DFT results

Sr7In3O2 in P2/m, #10, Sn_In (next to 2 In and 10 Sr), 1 in 6 / hybrid DFT (HSE06) / density of states within about 0.4 eV of the Fermi level: 0.235 states/eV per atom
Zr2Zn3 in P4/mbm, #127, neutral Zr_i, 30-atom cell / WC / density of states within about 0.4 eV of the Fermi level: 0.672 states/eV per atom
Ti4Ni7Ge6 in Im-3m, #229, Co_Ni (6-fold site), 1 in 14 / DFT-PBEsol / density of states within about 0.4 eV of the Fermi level: 0.875 states/eV per atom
Cs2NbClI5 in I4mm, #107, K_Cs, 12.5% K / hybrid DFT (HSE06) / density of states within about 0.4 eV of the Fermi level: 0.333 states/eV per atom
Cu3ZnAl2 in Imma, #74, neutral Al_Zn, 24-atom cell / DFT (LDA) / density of states within about 0.4 eV of the Fermi level: 0.212 states/eV per atom
Nb3Te4 in P6_3/m, #176, I_Te (6-fold site), 1 in 16 / BEEF-vdW / density of states within about 0.4 eV of the Fermi level: 0.453 states/eV per atom
Hf2NiCu3Ga2 in P3m1, #156, neutral Cu_Ga (next to 6 Cu), 32-atom cell / r²SCAN-L / density of states within about 0.4 eV of the Fermi level: 0.477 states/eV per atom
MgPt7Sb2P2 in C2/m, #12, Bi_Sb, 1 in 8 / DFT-PBEsol (remark: doubtful) / density of states within about 0.4 eV of the Fermi level: 0.389 states/eV per atom
Zr4Ag in I4/mmm, #139, Cd_Ag, 1 in 5 / DFT (r2SCAN) / density of states within about 0.4 eV of the Fermi level: 0.962 states/eV per atom
V3Au2 in I4/mmm, #139, neutral vanadium-on-Au antisite defect, 25-atom cell / DFT-PBEsol / density of states within about 0.4 eV of the Fermi level: 0.910 states/eV per atom / spin polarisation near the Fermi level: -0.28 % / net spin moment of the cell: 1.734 μB / largest spin moment on one atom: 1.088 μB
Ba5Bi3O in Fmmm, #69, neutral v_O, 36-atom cell / r²SCAN+D3(BJ) / density of states within about 0.4 eV of the Fermi level: 0.216 states/eV per atom
Hf3NbMn8 in R3m, neutral Mn vacancy (site 3 of 4), 36-atom cell / DFT (r2SCAN) (remark: doubtful) / density of states within about 0.4 eV of the Fermi level: 0.907 states/eV per atom / spin polarisation near the Fermi level: 8.63 % / net spin moment of the cell: 30.16 μB / largest spin moment on one atom: 2.780 μB
VNbO4 in Pbcn, #60, Mg_V, 1 in 8 / hybrid DFT (HSE06) / density of states within about 0.4 eV of the Fermi level: 0.001 states/eV per atom / net spin moment of the cell: 13 μB / largest spin moment on one atom: 1.614 μB
Heusler UNi2In / r²SCAN-L / density of states within about 0.4 eV of the Fermi level: 1.569 states/eV per atom
Y8As4PSe3 in R-3m, neutral Se vacancy, 32-atom cell / HISS / density of states within about 0.4 eV of the Fermi level: 0.270 states/eV per atom
ordered Ta0.5Nb0.5C in P-1, #2 / HSE03 / density of states within about 0.4 eV of the Fermi level: 0.298 states/eV per atom
ZrNiB4 in Cmmm, #65 / DFT-PBEsol / density of states within about 0.4 eV of the Fermi level: 0.299 states/eV per atom
Ca6YSe8 in I4/mmm, #139, Cd_Ca, 1 in 12 / DFT-PBEsol / density of states within about 0.4 eV of the Fermi level: 0.401 states/eV per atom
NiAs-type titanium(II) sulfide / HSEsol / density of states within about 0.4 eV of the Fermi level: 0.354 states/eV per atom
cubic titanium trialuminide, Li_Al, 1 in 24 / HISS / density of states within about 0.4 eV of the Fermi level: 0.380 states/eV per atom
NiAg2Cu4 in I4mm, #107, neutral v_Ni, 35-atom cell / DFT (r2SCAN) / density of states within about 0.4 eV of the Fermi level: 0.400 states/eV per atom
Nb2W2S3Se5 in Pm / rev-vdW-DF2 / density of states within about 0.4 eV of the Fermi level: 0.428 states/eV per atom
HfNi2Si2 in I4/mmm, #139, Pb_Ni, 25% Pb / hybrid DFT (HSE06) / density of states within about 0.4 eV of the Fermi level: 0.258 states/eV per atom
δ′-NbN in P63/mmc, H substituting for N, 1 in 18 / r²SCAN+D3(BJ)+SOC / density of states within about 0.4 eV of the Fermi level: 0.267 states/eV per atom